Li4AgAu3S4 (C2/m) / DFT (r2SCAN) / mean distance from Ag to its 2 nearest neighbours 2.401 Å / mean distance from Au to its 2 nearest neighbours 2.334 Å